{"compound": "Mo(110) with half a monolayer of O adsorbed at three-fold hollows in a (2×1) pattern", "system": "surface Mo atom (bonded to 2 O and 10 Mo, and to N of the adsorbate; 0.9 Å below the adsorbate-free surface's top heavy atom) beside adsorbed atomic N, surface concentration Γ = 0.89 nm⁻²", "method": "r2SCAN ΔSCF on r2SCAN+rVV10 geometries", "Mo 3d5/2 binding energy (referenced to the Fermi level, calibrated to one measured line) [eV]": 228.58, "molybdenum 3d5/2 core-electron binding energy shift (ΔCEBE) from the same level in the substrate [eV]": 0.68, "initial-state component of the Mo 3d5/2 binding energy shift with respect to the substrate line [eV]": 0.79, "final-state term of ΔEB(Mo 3d5/2) relative to the substrate peak [eV]": -0.11}